r²SCAN+rVV10 run on orthorhombic BiIn2 (space group Fmmm, #69) finished: resistivity times mean free path along worst axis = 13.5 ×10⁻¹⁶ Ω m²
r²SCAN run on LaNb6Sn6 (space group Immm), 119Sn Mössbauer spectrum finished: mean isomer shift against CaSnO3 or SnO2 = 1.81 mm/s